Simulation summary

| Formula | Symmetry | Functional | Unit-cell parameter a [angstrom] | Lattice parameter b [angstrom] | Unit cell dimension c [angstrom] | Angle β between lattice vectors a and c [°] |
|---|---|---|---|---|---|---|
| Mo2S3 | P21/m | PBE0 | 6.106 | 3.164 | 8.648 | 102.58 |